Calculations on tetragonal CoLa₂O₄ (space group I4/mmm, tetragonal) with r2SCAN yield an elongation of the equilibrium crystal shape of 1.33, a flatness of the minimum-surface-energy crystal shape of 1, a ⟨γ⟩_Wulff of 0.95 J m⁻² and an E_form (5 nm NP) of -2.831 eV atom⁻¹.
With r2SCANh, we obtain for monoclinic Rh₈Ag₇NaS₁₆ (space group Cm, monoclinic) a theoretical band gap of 1.48 eV.
Calculations on hexagonal thallium magnesium fluoride (TlMgF₃) (space group P6₃/mmc, hexagonal) with r2SCAN yield a net magnetic moment μ of 0.00 Bohr magnetons per atom.
With r2SCAN, we obtain for tetragonal RuNa₄O₄ (space group I4/m, tetragonal) a crystal density of 3.63 g/cm^3, an E_compound − E_competing phases of 45 meV atom⁻¹ and a cohesive energy E_c of 3.89 eV atom⁻¹.
Calculations on cubic lithia (Li₂O) (space group Fm3̄m, cubic) with r2SCAN yield a ΔH_f of -1.98 eV atom⁻¹. Measurements on it find a formation enthalpy of -142.4 kcal/mol (fluorite type, 298 K).
With r2SCAN+rVV10, harmonic, we obtain for Sc6Se5 (space group C2/m) a minimum optical phonon frequency at q = 0 (r2SCAN, imaginary given as negative) of 73 cm⁻¹, a r2SCAN maximum zone-center phonon frequency without the nonanalytic correction of 276 cm⁻¹, a lowest cell-doubling phonon frequency (r2SCAN, negative if imaginary) of 56 cm⁻¹, a max. imag. phonon freq. (r2SCAN, listed as negative, 0 if none) of 0 cm⁻¹, a highest lattice vibrational frequency from the r2SCAN meta-GGA of 276 cm⁻¹ and a r²SCAN mean phonon frequency of 173 cm⁻¹.
With r2SCAN+D4, we obtain for the (0 1 1) face of orthorhombic silicon monoselenide (SiSe) (space group Pnma, orthorhombic) a γ_surf of 0.17 J m⁻².
Calculations on orthorhombic Zn₂La₂O₅ (space group Pnma, orthorhombic) with HSE06 yield a net magnetic moment μ of 0.00 Bohr magnetons per atom.
Calculations on tetragonal AlGa₄Fe (space group I4/mcm, tetragonal) with r2SCAN yield an average energy of a set of vacancies of 0.91 eV.
Calculations on orthorhombic AgCu₂Y₆ (space group Immm, orthorhombic) with r2SCAN+rVV10 yield a compression modulus of 57 GPa.
Calculations on Li2Mg6Al (space group Fmmm) with r2SCAN yield a compression modulus of 37 GPa.
Calculations on the (110) surface of V4MoMn (space group P4/mmm) with r2SCAN yield a r²SCAN ΔE_ads(H) of -0.98 eV, a r²SCAN ΔE_ads(N) of -2.82 eV and a r2SCAN adsorption energy of H relative to that of N of 1.84 eV.